Formula; Functional; Remark; Thermodynamic energy threshold E_thr at 0 K [eV]
the gas-phase dissociative electron attachment e⁻ + SiHEt → SiH⁻ + C2H5; CCSD(T)//ωB97X-D3(BJ); not checked against measurements; 1.67
gas-phase electron-impact dissociative ionization AsFBr2 + e⁻ → Br⁺ + AsFBr + 2e⁻; r2SCAN-D4//ωB97X-D3(BJ); not checked against measurements; 14.58
gas-phase ion-pair formation e⁻ + NiCpH → NiCp⁺ + H⁻ + e⁻; r2SCAN-D4//ωB97X-D3(BJ); not checked against measurements; 9.06
the gas-phase ion-pair formation e⁻ + MgF(NH2) → Mg(NH2)⁺ + F⁻ + e⁻; CCSD(T)//ωB97X-D3(BJ); not checked against measurements; 9.88
the gas-phase dissociative electron attachment e⁻ + SnCl2Br2 → SnCl2Br⁻ + Br; PBE0-D3(BJ)//ωB97X-D3(BJ); not checked against measurements; -1.01
fragmentation of an isolated PtCl(CO)2 molecule into PtCl(CO)⁻ and CO upon electron attachment; PBE0-D3(BJ)//ωB97X-D3(BJ); not checked against measurements; -2.34
gas-phase dissociative electron attachment e⁻ + SbH2(OEt) → SbH2 + OEt⁻; PBE0-D3(BJ)//ωB97X-D3(BJ); not checked against measurements; 1.08
dissociative electron capture by gaseous MoO2HCl to give Mo(O)HCl⁻ and atomic oxygen; CCSD(T)//ωB97X-D3(BJ); "not checked against measurements; some of this molecule's thresholds have a large triples correction"; 4.66
the gas-phase dissociative electron attachment e⁻ + Ir(EtCp)(C2H4)2 → Ir(C2H4)2⁻ + EtCp; B2GP-PLYP-D3(BJ)//ωB97X-D3(BJ); not checked against measurements; 3.17
gas-phase dissociative ionization e⁻ + InMe(OiPr) → In(OiPr)⁺ + CH3 + 2 e⁻; B2GP-PLYP-D3(BJ)//ωB97X-D3(BJ); not checked against measurements; 8.81
gas-phase dissociative electron attachment e⁻ + Zr(OiPr) → Zr⁻ + OiPr; CCSD(T)//ωB97X-D3(BJ); "not checked against measurements; an atom's spin-orbit lowering may be too small"; 4.75
the gas-phase dissociative ionization e⁻ + ZrFCl2 → ZrFCl + Cl⁺ + 2 e⁻; CCSD(T)//ωB97X-D3(BJ); not checked against measurements; 18.27